Simulation summary

| Compound | Space group | Case | Functional | Result | lab value |
|---|---|---|---|---|---|
| CoMoF7 | Imma | - | r2SCAN+U+rVV10 | ρ_calc 3.60 g/cm3; E_compound − E_competing phases 33 meV per atom | - |
| AsLi5O | Pnma | - | r2SCAN+rVV10 | shear modulus of elasticity 36 GPa; E 86 GPa | - |
| ZnPdV2O6 | P1 | - | r2SCAN+U | calculated band gap Eg 0.00 eV | - |
| GaNbV2 | Fm-3m | (210) surface | DFT (r2SCAN) | E_surf 2.54 J/m2 | - |
| CoSiTi2VZn | P21/m | - | DFT (r2SCAN) | ΔHf -0.35 eV per atom | - |
| F2K2O5SrTc2 | I4/mmm | - | hybrid DFT (HSE06) | calculated band gap Eg 2.60 eV | - |
| Cu4FeS4 | I-42m | - | DFT (r2SCAN) | ρ_calc 4.86 g/cm3; E_compound − E_competing phases 3 meV per atom; cohesive energy Ec 3.95 eV per atom; density of states at the Fermi level 0.30 per eV per atom | - |
| NiS5TiY | P3 | - | r2SCAN+rVV10 | volume per atom 19.9 Å³ per atom | - |
| Au2RaS4Sn | Pban | - | hybrid DFT (HSE06) | calculated band gap Eg 2.48 eV | - |
| Ca2GaSnN3 | Cmc21 | - | DFT (r2SCAN) | calculated lowest direct bandgap 2.26 eV | - |
| Be5CN2 | R-3m | - | hybrid DFT (HSE06) | calculated band gap Eg 1.92 eV | - |
| N2S2SrZr2 | Amm2 | - | DFT (r2SCAN) | volume per atom 19.6 Å³ per atom | - |
| CrFSe3Zr | C2/m | - | r2SCAN+rVV10 | ρ_calc 5.24 g/cm3; E_compound − E_competing phases 55 meV per atom; cohesive energy Ec 4.85 eV per atom; density of states at the Fermi level 0.12 per eV per atom | - |
| SrBr2 | Pbca | - | DFT (r2SCAN) | ρ_calc 4.03 g/cm3; E_compound − E_competing phases -829 meV per atom; cohesive energy Ec 3.91 eV per atom | SrBr2 (P4/n): density 4216 kg/m³, or 4.216 g/cm³ (297 K), cohesive energy 263.6 kcal/mol, or 3.81 eV per atom |
| CoRh2F12 | R-3 | - | r2SCAN+U+rVV10 | ρ_calc 4.46 g/cm3; E_compound − E_competing phases 14 meV per atom | - |
| B3F51Fe14 | R3 | - | r2SCAN+U | shear modulus of elasticity 37 GPa; E 77 GPa | - |